According to DD-PBE0, interstitial O in amorphous In-Ga-Zn oxide (In:Ga:Zn = 1:1:4) (at a site where it rests at charge 0 as a peroxide ion, with O bonded to Zn at 1.94 Å, Zn at 2.02 Å, Zn at 2.26 Å, and O bonded to In at 2.11 Å, In at 2.19 Å, Fermi level at the conduction band minimum, against ½O2) (remark: a learned potential made the glass; not checked against measurements, and a related check on crystals missed; one site in one model) has a formation energy in charge state 0 of 0.63 eV and a formation energy in charge state -2 of -1.64 eV. According to PBEsol ΔSCF on r²SCAN+rVV10 geometries, a Hf atom (in C9H23HfN3; bonded to 3 N, and to 2 O of the surface) of the adsorbed product of the step O-Hf(NEtMe)3* + H → O-Hf(NEtMe)2(NMeCHMe)* + H2 (earlier: Hf(NEtMe)4 binds at O-H and loses NEtMe as HNEtMe) on (101) face of alpha-cristobalite SiO2 carrying 4.9 hydroxyls per square nanometre as single silanols (coverage 0.61 per nm²) (remark: not checked against measurements; the product may have lower forms; less sure for a transition metal in a compound) has a Hf 4f7/2 BE shift (ref. Hf bound to 4 N in gaseous TEMAH) of 0.48 eV. According to HSE06 on r²SCAN+rVV10 geometries, Ce-alloyed polar Pca2₁ HfO2 with Ce on 6.25% of cation sites ((001) film at -2% biaxial strain, one quasi-random Hf30Ce2O64 cell, uniform polarization reversal through the tetragonal structure) has a calculated energy gap (at the transition state) of 4.30 eV. According to r²SCAN+rVV10, MoOCl4 on clean NiAl(110) (coverage 1.08 per nm², intact) (remark: at best metastable, as a reacted form is lower in r2SCAN+rVV10) has a deformation energy of the surface of 0.39 eV, a distortion energy of the adsorbate, E_dist,ads of 2.91 eV, an interaction term of the adsorption energy, with adsorbate and surface in their deformed geometries of -6.51 eV, a ΔEc,nl on adsorption (nonlocal dispersion term) of -0.61 eV, a ΔZPVE upon adsorption of -0.01 eV and a highest harmonic wavenumber of the adsorbate of 629 cm-1. At the r²SCAN on r²SCAN+rVV10 geometries level, a free-standing (011) film of 8 cation layers cut from monoclinic (P21/c) ZrO2 (with 5 H2O taken up on each face per 38 Å² cell) (remark: not checked against measurements) shows an E − E_ref (ref.: bulk monoclinic P21/c with isolated H2O at 0 K) of -233.8 meV per cation. According to r²SCAN with a full core hole, an O atom (neighbours In at 2.12 Å (which has 6 O), In at 2.12 Å (5 O), In at 2.19 Å (5 O)) in amorphous In2O3 (defect-free, quenched sample 1, 1 eV broadening, energy scale calibrated to ZnO's measured peak) (remark: such values missed their lab check; a learned potential made the glass) has an O K-edge absorption onset at a cross section of 0.25 Mb of 531.25 eV, an O K-edge XAS intensity-weighted average energy (IWAE, 528–548 eV) of 538.06 eV, an energy position of peak 1 of 2 in the O K-edge X-ray absorption near-edge structure of 533.3 eV and an O K-edge absorption peak energy (2nd of 2 peaks) of 538.4 eV. At the HSE06 on r²SCAN+rVV10 geometries level, P42/nmc-phase Hf0.5Zr0.5O2 whose cation sites are 6.25% Y and whose O sites are 1.56% vacant, the vacancies compensating the dopant (clamped to the polar phase's (111) plane at +3% biaxial strain, in its own lowest orientation, one quasi-random Hf15Zr15Y2O63 cell) (remark: the same calculation in r2SCAN+rVV10 missed its lab check; the tetragonal cell is distorted, and is tetragonal only on average) shows a relative energy with respect to the ferroelectric Pca2_1 film of -11.4 meV per formula unit. According to transition-state theory on r²SCAN+rVV10, the reaction O-H* + HfCl4 → O-HfCl3* + HCl at a full inhibitor layer of aniline (bound by aniline + OH* → C6H6N* + H2O; 2.7 per nm²), less one molecule per cell, on amorphous MoO3 slab with a surface OH density of 4.1 per nm², modeling the native oxide on molybdenum (1.46 nm² cell, gas at 10 Pa) (remark: not checked against measurements; from a constrained structure, not a true saddle; one patch of a glass that a learned potential made; with estimated vibrations) has an Arrhenius activation energy of the reaction from the adsorbed state at 250 °C of 0.54 eV, a lg(A/s⁻¹) for the forward reaction of the adsorbed reactant, T = 250 °C of 13.1, a log10 of the rate constant from the adsorbed state in s⁻¹ at 250 °C of 7.9 and a log10 of the reactive sticking probability at 250 °C of 0.0. At the r²SCAN+rVV10 level, wurtzite AlN co-doped with Ca (16.7% of cation sites) and Sn (16.7% of cation sites) (stress-free, one quasi-random Al32Ca8Sn8N48 cell, single domain) shows a frozen-ion piezoelectric constant e33 of -0.47 C/m², an internal-strain contribution to the piezoelectric constant e33 of 1.86 C/m² and a frozen-ion elastic constant C33 of 383 GPa. At the optB86b-vdW on r²SCAN geometries level, cobalt diffusing by the vacancy mechanism in WSi2 in No. 139 (on Si's site, paired with a vacancy of Si) (remark: not checked against measurements; activation energies built on it missed their lab check) shows a migration barrier within the (001) plane of 0.24 eV, an upper-bound activation energy for migration in three dimensions of 1.88 eV and a peak energy of the highest impurity–vacancy exchange step, measured from the most strongly bound impurity–vacancy pair of 0.12 eV. According to PBEsol on rescaled r²SCAN geometries, cleavage along the (11-20) plane of GeTe in No. 160 (polar rhombohedral structure, with a stepped cut in a cell of 6.08 × 8.81 Å at 94°) (remark: not checked against measurements) has a relaxed W_sep (two-surface total, lowest-energy r2SCAN geometry found) of 0.847 J/m². At the GGA-PBEsol level, the solute Ag on the (100) surface of Cu in Fm-3m (unreconstructed, with the step along [011], on the vicinal (9 -1 1) surface with terraces 11.4 Å wide, one Ag per 7.6 Å of step) (remark: not checked against measurements; the binding is too near zero to tell its sign) shows a step-edge binding energy Eb (most favourable terrace site to most favourable step site, positive for attraction to the step) of 0.04 eV, a ΔE_step per unit step length (Ag, terrace → step) of -5 meV/Å, a dilute-limit Boltzmann estimate of log10(best step site occupancy/best terrace site occupancy) at 25 °C of 0.6, a dilute-limit Boltzmann estimate of log10(best step site occupancy/best terrace site occupancy) at 200 °C of 0.4 and a dilute-limit Boltzmann estimate of log10(best step site occupancy/best terrace site occupancy) at 400 °C of 0.3. At the rev-vdW-DF2 level, Al_6 adsorbed on a 2D h-BN monolayer (lowest form found, unreacted with the surface) (remark: the same calculation in r2SCAN+rVV10 missed its lab check) shows an Eb/n relative to isolated adatoms (positive = attractive) of 1.68 eV, an energy to remove one atom from the cluster as an isolated adatom of 2.55 eV, a formation energy per atom relative to the bulk metal of 1.35 eV, a per-atom atomisation energy of the adsorbed cluster into gas-phase atoms, leaving the clean slab of 2.00 eV, a fragmentation energy into adsorbed clusters of 4 and 2 atoms of 3.48 eV and a fragmentation energy into adsorbed clusters of 3 and 3 atoms of 3.59 eV. According to RPBE//rev-vdW-DF2, decomposition of surface-bound cyclo[CH(SiI2)CHCHCHCH] to surface cyclopentadienyl and surface SiI2 on NbSi2(10-12) terminated by Si (remark: a bond is so stretched that an adsorbate may be little more than its pieces; further bonds break past the saddle) has an Ea from the adsorbed reactant of 0.86 eV. According to harmonic transition-state theory on optB88-vdW//rev-vdW-DF2, the elementary step CH3CHO* + O* → CH2CHO* + OH* on Ru(0001) (remark: the same calculation in rev-vdW-DF2 missed its lab check on barriers) has a log10 of the forward rate constant in s⁻¹ at 200 °C, per site at unit coverages of 1.8, a log10 of the forward rate constant in s⁻¹ at 300 °C, per site at unit coverages of 3.8, a log10 of the forward rate constant in s⁻¹ at 400 °C, per site at unit coverages of 5.3 and a 300 °C reverse rate constant per site at unit coverages, log10(k/s⁻¹) of 6.3. According to RPBE//rev-vdW-DF2, scission of CHNH2* into CHNH* and H* on the (100) face of the δ phase of Ni2Si terminated by Ni (axes b < a < c) (remark: not checked against measurements) has a ΔE of reaction with adsorbates at infinite separation of -0.18 eV. At the ωB97M-V//ωB97X-D3(BJ) level, gaseous TiFCl3 (name: trichlorofluorotitanium) shows an IE_v of 11.95 eV. According to rev-vdW-DF2, an adatom of Ru on free-standing monolayer 2H-MoSe2 (remark: the same atoms are lower as another defect; such values missed their lab check) has a trap level Et − Ev (0/+1) of 0.15 eV, a trap depth Ec − Et (0/+1) of 1.35 eV, a position of the +1/0 defect transition level relative to E_vac of -5.39 eV, a trap level Et − Ev (-1/0) of 1.20 eV, a trap depth Ec − Et (-1/0) of 0.30 eV and a position of the 0/-1 defect transition level relative to E_vac of -4.34 eV. At the PBE0-D3(BJ) level, the gas-phase reaction AlMe2(NEt2) → AlHMe2 + EtN=CHMe (remark: not checked against measurements; the saddle lies below the separated products) shows an enthalpy of activation at 298 K (one step) of 133.6 kJ mol⁻¹ and a single-step entropy of activation, ΔS‡, at 298 K and 1 bar of -13 J/(mol K). At the DD-r²SCAN level, an iridium atom occupying a silicon lattice site in 4H-SiC (on the hexagonal site of Si, net spin 0 μB at charge +1 and 1 μB at charge 0) (remark: such values missed their lab check) shows a vertical emission energy for radiative electron capture at charge state +1 of 1.29 eV, a vertical optical ionization energy, electron to the conduction band, initial charge state 0 of 1.91 eV, a vertical transition energy for radiative hole capture, initial charge state 0 of 1.60 eV and an E_opt (vertical), hole photoionization to the valence band from charge +1 of 2.21 eV. According to detailed balance with unit sticking on optB88-vdW//rev-vdW-DF2, Al(acac)Cl2 adspecies on the (110) surface of Al/Co-terminated CoAl (acac: acetylacetonate) (remark: the same calculation in rev-vdW-DF2 missed its lab check on binding energies) has a log10 k_des (s⁻¹) at 200 °C of -1.2, a log10 k_des (s⁻¹) at 300 °C of 2.5 and a log10 k_des (s⁻¹) at 400 °C of 5.0. According to ωB97X-D3(BJ), gaseous Cu(OtBu) (name: (tert-butoxo)copper) has a Hirshfeld charge on Cu of 0.42 e and a Hirshfeld (stockholder) charge of the t-butoxy moiety of -0.42 e. At the DD-RSH-CAM level, a tantalum interstitial defect in wurtzite InN in No. 186 (remark: a lower state may be missing; a further charge may be stable; the guest may have taken a host atom's site; this method missed its lab check) shows a highest stable charge q of 5 e. According to rev-vdW-DF2 on r²SCAN+rVV10 geometries, one Mn atom on free-standing monolayer h-BN with a 21.8° tilt boundary of pentagons and heptagons, with N-N bonds (remark: not checked against measurements) has a cross-layer diffusion barrier from the global-minimum site of 1.83 eV. At the ωB97X-D3(BJ) level, gaseous TaFCl4⁻ (doublet, anion of: tetrachlorofluorotantalum) shows a widest angle at tantalum between Ta–Cl and Ta–F bonds of 124 deg. According to r²SCAN+rVV10, EtCOOH adsorbed on bare Co(0001) (coverage 1.19 per nm², intact) has a deformation energy of the surface of 0.09 eV, a distortion energy of the adsorbate, E_dist,ads of 0.15 eV, an interaction term of the adsorption energy, with adsorbate and surface in their deformed geometries of -1.20 eV and a ΔEc,nl on adsorption (nonlocal dispersion term) of -0.38 eV. According to LC-ωPBE-D3(BJ)/SMD//B3LYP-D4 with no outer waters, the aqueous conversion of [Zn(C2H2N3)(H2O)5]⁺ (octahedral, singlet, ligand bound by 1 ring N) to [Zn(C2H2N3)(H2O)4]⁺ (trigonal bipyramidal, singlet, ligand bound by 1 ring N) (balanced by liquid water; ligand, in any protonation state: 1,2,3-triazole) (remark: not checked against measurements) has a standard Gibbs free energy change at 25 °C of -3.4 kJ mol⁻¹. According to r²SCAN, an O atom (bonded to 1 In and 2 Ga at 1.81 to 2.25 Å) in amorphous InGaZnO4 (defect-free, quenched sample 5) (remark: such values missed their lab check; a learned potential made the glass) has a ¹⁷O quadrupolar coupling constant C_Q of 5.58 MHz and an asymmetry parameter of the nuclear quadrupole interaction of 0.62. According to r²SCAN+rVV10, tetragonal (P42/nmc) HfO2 with Al on 12.5% of the cation sites and compensating vacancies on 3.12% of the O sites, with the dopants filling adjacent cation planes in turn, normal to the polar phase's a axis (stress-free, Hf28Al4O62 cell) (remark: not checked against measurements; the tetragonal cell is distorted, and is tetragonal only on average) has a pseudocubic short-axis length of 5.010 Å, an intermediate-length cell edge in the pseudocubic setting of 5.055 Å and a max(apc, bpc, cpc) of 5.131 Å. At the ωB97M-V//r²SCAN+rVV10 level, the reaction Zr* + 4 F* + 2 H(Me2amd)(g) → ZrF2(Me2amd)2(g) + 2 HF(g) (Me2amd = N,N'-dimethylacetamidinate) at the added Zr atom (originally bonded to 6 F) on β-ZrF4(100) + 1 ZrF4 unit (1.54 nm² cell) (remark: r2SCAN+rVV10 missed its lab check on which materials etch) shows an overall reaction energy, normalised to the number of atoms removed of 2.78 eV. At the GGA-PBEsol level, wurtzite AlN with 4.17% Ca on the cation sublattice and 4.17% O on the anion sublattice (stress-free, one quasi-random Al46Ca2N46O2 cell, uniform polarization reversal through the layered hexagonal structure) (remark: the same calculation in r2SCAN+rVV10 missed its lab check; real films switch at far lower fields) shows a forward-switching intrinsic Ec, from the steepest gradient of the energy–polarization path of 24.8 MV/cm and an intrinsic coercive field from the maximum slope of the switching path, backward of 25.1 MV/cm. According to LAK on r²SCAN geometries, an O atom (bonded to 1 Ga and 2 Zn at 1.82 to 1.96 Å) in amorphous Ga-Zn-O with Ga:Zn = 2:1 (defect-free, quenched sample 1) (remark: such values missed their lab check; a learned potential made the glass) has a ¹⁷O quadrupolar coupling constant C_Q of -4.20 MHz.